Calculated properties

| Formula | Space group | Method | Remark | Maximum zone-center phonon frequency (no LO-TO splitting) [cm⁻¹] |
|---|---|---|---|---|
| Ti2V3Ni | No. 166 | GGA-PBEsol | without LO-TO splitting | 378 |